vdW-DF run on Sn2Ge3S5 (C2/m) finished: me* = 0.15 m_e
RPBE run on orthorhombic InBiF4 (Cmmm) finished: me* = 0.72 m_e